First-principles data

HISS run on tetragonal intermetallic SrScPd2Al in I-4m2, point defect V_Pd×, simulation box of 25 atoms finished: DOS within ~0.4 eV of EF = 0.562 states/eV per atom
OFR2 run on monoclinic Y6PAs5 in C2/m, point defect Sr_Y (site 1 of 2), 1 in every 18 substituted finished: DOS within ~0.4 eV of EF = 0.159 states/eV per atom
PBEsol run on orthorhombic barium copper oxide (BaCu3O4) in Cmmm, point defect W_Cu (site 1 of 2), 1 in every 12 substituted (remark: doubtful: the moment doesn't fit the electron count, so bands are partly filled on this k-mesh) finished: DOS within ~0.4 eV of EF = 0.318 states/eV per atom, spin polarisation in the vicinity of the Fermi level = -20.61 %, total spin moment ms of the cell = 2.831 μB, maximum spin magnetic moment on a single atom = 0.378 μB
r2SCAN+SOC run on orthorhombic HgCu2GeS2Te2 in Fmm2, point defect Mg_Cu, 1 in every 8 substituted finished: DOS within ~0.4 eV of EF = 0.146 states/eV per atom
r2SCAN+D3(BJ) run on 6R-TaSe2 in R3m, point defect Te_Se (site 1 of 4), 1 in every 16 substituted (remark: doubtful: the cells may differ in a second way, such as a distortion that only some of them made, so their differences needn't come from the stated change) finished: DOS within ~0.4 eV of EF = 0.497 states/eV per atom
HSE06 run on V3Cr in P4/mmm finished: DOS within ~0.4 eV of EF = 0.999 states/eV per atom
LDA run on Ti6MoW3Rh2 in I4mm finished: DOS within ~0.4 eV of EF = 0.994 states/eV per atom
HSE06 run on famatinite-type Cu3AsSe4 finished: DOS within ~0.4 eV of EF = 0.122 states/eV per atom